Simulation summary

Task: estimate the one-shot HSE06 on r²SCAN+rVV10 orbitals and geometries result for an unsupported 6-cation-layer (111) slab cleaved from ferroelectric o-ZrO2 (Pca21) (polar axis c, OH⁻ and H⁺ added on the positive and negative faces (1 × each), co-doped 2 La for Zr and 1 O vacancy per 46 Å² cell, dopants in the positive face's top cation layer) (remark: the same calculation in r2SCAN+rVV10 missed its lab check; the doped film is only metastable with the dopants in the middle).
Answer: energy of segregation from the slab's innermost layers (negative when energetically favourable) -1.396 eV per La